| Crystal | Space group | Case | Functional | Remark | Fermi contact term of the ¹¹⁹Sn hyperfine interaction [MHz] | ¹¹⁹Sn dipolar hyperfine coupling T (A∥ = a_iso + 2T) [MHz] |
|---|---|---|---|---|---|---|
| rutile tin dioxide | P4_2/mnm | magnesium at the tin position, charge +1, spin 3/2, about Cs symmetry, nucleus: Sn with 6 O at 2.00 to 2.18 Å, 2.18 Å from the atom with the most spin, mean of 2 alike | HSE06 hybrid DFT | a lower, rearranged state exists; the ground state is unsure; the isotropic part lacks core polarization | 39.9 | 2.01 |